Calculated properties

[HSE06] intermetallic Co7Ni5 (#25): electronic density of states near the Fermi level (within about 0.4 eV) = 0.329 states/eV per atom, spin polarization around the Fermi energy = -38.33 %, largest on-site spin moment = 2.073 μ_B
[N12] PdS2I6 (#2): computed E_g (direct) = 0.724 eV
[r2SCAN] Pb6Zn2TeSSe6 (I4mm): computed VBM–CBM gap = 0.22 eV
[PBEsol] LiVRuSi (lithium vanadium ruthenium silicide) (#216) (remark: doubtful: the gap is so narrow that the bands may be crossed or inverted): computed E_g (direct) = 0.852 eV
[HSE06] Cd4Hf3SnO12 (P-1), +3% uniaxial strain along [001]: computed VBM–CBM gap = 3.68 eV
[PBEsol] Ag2Sb2MnSe6 (C2/m): wavenumber of the lowest-lying optical phonon at the Brillouin zone centre (negative if imaginary) = 41.53 1/cm
[PBEsol] intermetallic TaW2Rh (#225): volumetric mass density = 17.26 g/cm^3, average nearest-neighbor distance = 2.730 Å, lattice constant a = 6.305 Å, avg. NN distance at the Rh site (8 neighbors) = 2.730 Å
[DD-RSH-CAM] Mg8SeTe7 (#42), +1.5% biaxial strain in the (100) plane, other dimensions held: computed VBM–CBM gap = 3.33 eV
[HSE06] MgGeSbAs (#5): computed VBM–CBM gap = 0.98 eV
[r2SCAN] Ga3PAsSb (#156), +2% uniaxial strain along [0001]: lattice constant a = 4.056 Å, c lattice constant = 40.73 Å, volumetric mass density = 5.000 g/cm^3, average nearest-neighbor distance = 2.459 Å, min. Ga–1NN distance = 2.376 Å, first-shell Ga bond distance (max.) = 2.689 Å
[HSE06] zircon-type VLuO4, +3% biaxial strain in the (001) plane, other dimensions held: average nearest-neighbor distance = 1.818 Å, min. O–1NN distance = 1.709 Å, first-shell O bond distance (max.) = 1.709 Å
[WC] Ta2WFe (P4/mmm), spins ferromagnetic (remark: doubtful: the run may have ended in a false, metastable or unconverged electronic or spin state): electronic density of states near the Fermi level (within about 0.4 eV) = 0.815 states/eV per atom, largest on-site spin moment = 0.000 μ_B